Simulation summary

HISS predicts that In6AlSb7 (space group R3) has a conduction-band effective mass of 0.05 mₑ.

DFT-r2SCAN predicts that trirutile-type magnesium tantalate has a conduction-band effective mass of 1.55 mₑ.

DFT (LDA) predicts that Mg4Zn3O7 (space group R-3m) ((0001) biaxial strain, ε_∥ = -3%, ε_⊥ = 0) has a conduction-band effective mass of 0.34 mₑ.

DFT-r2SCAN predicts that InGaAl8As4P6 (space group Pm) (+0.75% biaxial strain in the (001) plane) (remark: doubtful) has a conduction-band effective mass of 0.34 mₑ.

WC predicts that Cu2HgTiS4 (space group I-42m) (+0.75% uniaxial strain along [100]) has a conduction-band effective mass of 0.67 mₑ.

r²SCAN+rVV10 gives Hf2Sn3S4Se6 (space group P3m1) ((0001) biaxial strain, ε_∥ = +1.5%, ε_⊥ = 0) a conduction-band effective mass of 0.55 mₑ.

DFT-r2SCAN predicts that MgCuInTe3 (space group Cm) has a conduction-band effective mass of 0.12 mₑ.

BEEF-vdW predicts that RbZnP (space group P-6m2) has a conduction-band effective mass of 0.11 mₑ.